Calculated properties

| crystal | symmetry | case | method | result |
|---|---|---|---|---|
| Pr4Si3S12 | R3c, no. 161 | at 600 K | DFT-r2SCAN | frequency below which phonons contribute 50% of κL in 100 nm grains 41 cm^-1; frequency below which phonons contribute 90% of κL in 100 nm grains 151 cm^-1 |
| NdBi2O4Br | P4/mmm | - | DFT-r2SCAN | centroid of the Nd-projected phonon DOS 141 cm^-1; centroid of the Bi-projected phonon DOS 110 cm^-1; centroid of the O-projected phonon DOS 379 cm^-1; centroid of the Br-projected phonon DOS 79 cm^-1 |